Computed values

[GGA-PBEsol] CaPdO3 (space group C2/m, #12) (remark: doubtful): electron effective mass m* = 2.19 m_e
[r2SCAN+rVV10] Al2GaB2P5 (space group Cm, #8): electron effective mass m* = 0.33 m_e
[rMS-RPBEl] ScInAu2O6 (space group P2/m, #10): electron effective mass m* = 2.95 m_e
[GGA-PBEsol] LiAgGa2S4 (space group I-4, #82): electron effective mass m* = 0.22 m_e
[GGA-PBEsol] ZnScAsSe (space group R3m, #160): electron effective mass m* = 0.18 m_e
[GGA-PBEsol] Rb2CuBi (space group Cmcm, #63): electron effective mass m* = 0.18 m_e
[HSE] GdSc3In2N6 (space group P3m1): electron effective mass m* = 0.36 m_e
[SOGGA] Tl2ZrCl4Br2 (space group C2/m): electron effective mass m* = 1.73 m_e
[AM05] Cs4Sn4Br5Cl7 (space group Pm, #6): electron effective mass m* = 0.88 m_e
[LDA] Sc2In3Ga3N8 (space group P3m1, #156): electron effective mass m* = 0.16 m_e
[BLYP] Cs2AsBr5 (space group I4mm, #107): electron effective mass m* = 1.14 m_e
[r²SCAN] Cs2RbAuC4N4 (space group Cc, #9): electron effective mass m* = 1.98 m_e